[r²SCAN ΔSCF on r²SCAN+rVV10 geometries] Cu(111) (clean surface), surface Cu atom (bonded to 9 Cu, and to N of the adsorbate; 0.3 Å above the adsorbate-free surface's top heavy atom; one of 2 alike) beside intact adsorbed Zr(NEtMe)4, surface coverage 0.67 nm⁻² (remark: its lab check passed, but had no case like this): E_B(Cu 2p3/2) (E_F = 0, calibrated to one experimental line) = 932.56 eV, Cu 2p3/2 binding energy shift relative to the substrate peak = -0.24 eV, initial-state component of the Cu 2p3/2 binding energy shift with respect to the substrate line = -0.20 eV, core-hole screening contribution to the Cu 2p3/2 BE shift relative to the substrate signal = -0.04 eV